Calculated properties

Crystal, System, Functional, Remark, Result
"vacancy-compensated Mg-doped Pca2₁ ZrO2, Mg on 9.38% of cation sites and vacancies on 4.69% of O sites", "cell relaxed to zero stress, single Zr29Mg3O61 SQS, all units switched together via the tetragonal structure", DFT-PBEsol, not checked against measurements; a more distorted form of the stress-free polar phase is lower; probably an upper bound, ferroelectric switching energy barrier 17.4 meV per formula unit
amorphous SiO2 structure of typical density obtained via bond-switching moves, "reaction Si-O + NH3 → Si-NH2 + H-O of one molecule with one Si-O bond, avg. over 3 typical bond sites", r2SCAN on r2SCAN+rVV10 geometries, "barely checked against measurements; the glass is a bond-switching model; probably about 0.2 eV too low, to judge by coupled cluster on molecules; at some sites the attacked bond doesn't fully break; at some sites it includes the molecule's move from another atom, where it may react more easily", Ea (from the molecule's lowest state next to the bond) 2.08 eV
aqueous reaction of HCl with Si(NHSiH3)3–NH2 (a molecular model of silicon nitride) to cleave the Si–N linkage, "with 3 extra water molecules treated explicitly, 1 mol L⁻¹ preassembled etchant, via an associative pathway", PBE0-D3(BJ)/SMD//B3LYP-D4, this method missed its lab check; the change with temperature is unreliable; ωB97M-V's Si-N barriers are far below those from measured etch rates, common logarithm of the transition-state theory (TST) rate per bond per second with 1 molar pre-associated etchant at 80 °C 3.2
amorphous InGaZnO4 of low density (5.53 g/cm³), "14 non-hydroxyl O atoms (those within 4 Å of the defect) at interstitial H (charge -1; as a hydroxyl; nearest metals In at 2.6 Å, Ga at 2.6 Å, Ga at 3.1 Å, In at 3.3 Å and Ga at 3.4 Å)", DFT-r2SCAN, "not checked against measurements; a learned potential made the glass; metals trap two of the electrons, and in HSE06 such forms are almost never as stable as charge +1; without the cell's charged background, about 0.2 eV higher per unit of positive charge", site-averaged initial-state O 1s CLBE shift relative to the same sites without the defect -0.02 eV
Si-terminated IrSi(011) slab (axes b < a < c) carrying adsorbed SiHF2, -, RPBE//rev-vdW-DF2, the same calculation in rev-vdW-DF2 missed its lab check, "formation energy relative to HF(g), SiH4(g) and H2(g) -3.19 eV"
single O atom inserted into amorphous Ru37Ta37N26, "single supercell, lowest-energy position, d(Ta) = 2.05, 2.15, 2.17 Å", DFT-r2SCAN, a learned potential made the glass, Bader charge on O -1.24 e; approximate partial volume of O 0.3 Å3; max. host atom displacement (Ta moves most) 0.42 Å
perovskite polymorph of BaSnO3, "film orientation: (001), biaxial strain: +2%, SG: P4/mmm", HSE06 on r2SCAN+rVV10 geometries, not checked against measurements, computed band gap 2.2 eV
the (33-61)[1-100] symmetric tilt grain boundary in hcp Ru, -, DFT-r2SCAN, not checked against measurements; may depend on the cell's size, work of separation per unit area 5.55 J/m^2